Simulation summary

[HSE06+D3] tetradymite-type Bi2SeTe2 (No. 166), uniaxial [11-20] strain of +3%: computed E_gap = 0.48 eV [experimental value: Bi2SeTe2 (R-3m): band gap 0.3 eV (n-type)]
[AM05] LuFeGa5 (P4/mmm): computed E_gap = 0.00 eV
[TM] monoclinic Au2F7Zn2 (No. 12): computed E_gap = 0.00 eV
[HISS] monoclinic AlBMn (No. 12), (001)-plane biaxial strain: +3.6%: computed E_gap = 0.56 eV
[SOGGA11] rhombohedral Mn2MoNiO6 (No. 146), under 2 GPa: computed E_gap = 0.00 eV
[WC] orthorhombic Nb2O8TiW (No. 65): computed E_gap = 0.00 eV
[mBEEF] cubic IrZn7 (No. 225): computed E_gap = 0.00 eV
[QSGW] LaAlP2O6 (R-3m) (remark: doubtful: the k-points may have missed a band edge, or a crossing of bands): computed E_gap = 6.19 eV